DFT results

crystal & space group & method & result \\
\hline
gallium arsenate & I$\bar{4}$ & PET-OMat-S (machine-learned potential) & Voigt–Reuss–Hill shear modulus 17.47 GPa; VRH-averaged elastic modulus E 42.32 GPa; elastic modulus C$_{11}$ 50.90 GPa; elastic modulus C$_{12}$ -2.15 GPa; elastic modulus C$_{13}$ 21.00 GPa; elastic modulus C$_{33}$ 43.00 GPa \\
Ba$_2$SrCd$_2$ & P$\bar{3}$m1 & MACE-MPA-0 (machine-learned potential) & wavenumber of the lowest-lying optical phonon at the Brillouin zone centre (negative if imaginary) 51.06 cm^-1 \\
Pt$_5$Pd & Cmmm & MACE-MPA-0 (machine-learned potential) & K$_0$ 235 GPa \\
Ba$_2$Fe$_2$Rh$_2$As$_3$P & C2 & HSE06 hybrid DFT & formation energy -0.59 eV atom⁻¹ \\